[DFT-r2SCAN] bare α-Al2O3(0001) treated so that O is replaced by 2 F (2.9 per nm²), recoil ejection of F from the surface, F knocked outward at 0° to the surface normal, starting 0.32 Å below the highest atom, 2 F-Al bonds to the substrate, 1.37 nm² supercell at 0 K: mean F-Al bond length between it and the substrate before the kick = 1.87 Å, Bader effective charge of the struck fluorine atom before momentum transfer = -0.87 e, pre-recoil average Bader net charge of the aluminum atoms bonded to it = 2.51 e